Computed values

compound, space group, case, method, remark, result
indium gallium zinc oxide (InGaZnO₄), P2/m, "In vacancy complexed with N substituting for O, Ga and Zn ordered in rows, charge +2, C1 symmetry, local vibrational mode: the highest of 3", DFT (r2SCAN), "its lab check passed, but had no case like this", isotopic shift in harmonic frequency on replacing the defect's ¹⁴N with ¹⁵N -22.4 cm⁻¹
Al at the Σ3 (112)[1-10] symmetric tilt grain boundary in fcc Cu, -, "most stable site, one solute atom per 0.63 nm²", DFT (r2SCAN), -, nearest Cu neighbor distance of the Al solute 2.53 Å; Q_Bader(Al solute) 1.63 e; volume of the Voronoi polyhedron around the Al solute 12.3 Å^3
platinum monosilicide (PtSi), Pnma, off-center F_Pt, LAK + defect scattering theory, "not checked against measurements; the crystal distorts easily, so it may depend on the cell", Tr(Δρ0)/(3c) (c → 0) 27.3 μΩ cm per at.%
Se vacancy in freestanding monolayer 2H-WSe₂, -, -, rev-vdW-DF2, not checked against measurements, "E_form of the neutral state, Se-rich limit (μ_Se = bulk Se) 2.68 eV; neutral-state formation energy at the W-rich chemical potential limit 1.94 eV; neutral-state formation energy at the Se-rich chemical potential limit 2.68 eV"